DFT results

| compound | symmetry | case | lab value | method | remark | surface energy σ [J m-2] |
|---|---|---|---|---|---|---|
| CsCl-type NiAl | - | (110)-oriented surface, thickness t = 8.1 Å | - | EAM (force field) | - | 1.88 |
| SrCaSbI | P4/mmm | (110)-oriented surface, thickness t = 16.5 Å | - | PBE+D3(BJ) | doubtful: it includes the strain energy of another functional's geometry | 0.40 |
| Mn₃Ir | P6₃/mmc | (101̄0)-oriented surface, thickness t = 8.9 Å | - | r2SCAN+rVV10 | doubtful | 3.34 |
| C7Si | P3m1 | (11-20) surface, 5.3 Å film | - | DFT (r2SCAN) | doubtful: it includes the strain energy of another functional's geometry | 0.54 |
| NiAs-type CrSb | - | (112̄0)-oriented surface, thickness t = 6.0 Å | - | DFT (PBE) | - | 1.09 |
| hcp Re | P63/mmc | (11-20) surface, 5.5 Å film | - | EAM (force field) | - | 2.93 |
| PtPdZn₂ | Cmcm | (110)-oriented surface, thickness t = 10.4 Å | - | DFT (PBE) | doubtful: it includes the strain energy of another functional's geometry | 1.45 |
| InGaP₂ | Pmn2₁ | (100)-oriented surface, thickness t = 8.1 Å | - | PET-OMAD-S+D3(BJ) (machine-learned potential) | - | 0.94 |
| beta-Ga₂O₃ | C2/m | (110)-oriented surface, thickness t = 6.0 Å | - | DFT (PBE) | doubtful: the cells may differ in a second way, such as a distortion that only some of them made, so their differences needn't come from the stated change | 0.99 |
| TaNbC2 | R-3m | (11-20) surface, 6.2 Å film | - | DFT-LDA | - | 3.74 |
| scheelite LaNbO₄ | - | (001)-oriented surface, thickness t = 8.8 Å | - | DFT (PBEsol) | - | 0.79 |
| face-centered cubic Pt | - | (001)-oriented surface, thickness t = 9.9 Å | Pt (Fm-3m): mean surface energy = 2.28 J/m² (at the melting point) | PBE+SOC | doubtful: it includes the strain energy of another functional's geometry | 1.83 |
| TiSiO4 | Cmmm | (100) surface, 6.2 Å film | - | SevenNet-l3i5 (machine-learned potential) | - | 0.41 |
| L21 Co₂ZnGe | - | (110)-oriented surface, thickness t = 8.0 Å | - | LDA (VWN) | doubtful: it includes the strain energy of another functional's geometry | 1.83 |
| beta-Sn₃N₄ | P6₃/m | (0001)-oriented surface, thickness t = 6.9 Å | - | DFT (PBE) | - | 1.48 |
| TiZrC₂ | P4/mmm | (110)-oriented surface, thickness t = 20.5 Å | - | PW91 | doubtful: it includes the strain energy of another functional's geometry | 1.52 |